DFT results

1. Sc4Ti3O12 (space group P1): r2SCAN refractive index n for polarisation along θ = 27° from z, φ = 73° from x 2.276, refractive index n for polarisation along θ = 79° from z, φ = −39° from x 2.310, refractive index n for polarisation along θ = 65° from z, φ = −134° from x 2.357
2. Sr₄Cr₃O₉ (space group P1, no. 1): r2SCAN+U net spin moment 0.00 μB/atom
3. Sr₂TiO₃F₂ (space group P4/nmm, no. 129), T/K = 300: r2SCAN grain-interior phonon thermal conductivity parallel to a at 100 nm grain size 3.7 W m⁻¹ K⁻¹, b-axis lattice thermal conductivity of a single 100 nm grain 3.7 W m⁻¹ K⁻¹, c-axis κ_ph within one 100 nm crystallite 1.1 W m⁻¹ K⁻¹
4. o-silicon diphosphide (space group Pnma, no. 62), T/K = 600: r2SCAN+rVV10 frequency at 50% cumulative lattice thermal conductivity for 100 nm grains 104 cm^-1, frequency at 90% cumulative lattice thermal conductivity for 100 nm grains 202 cm^-1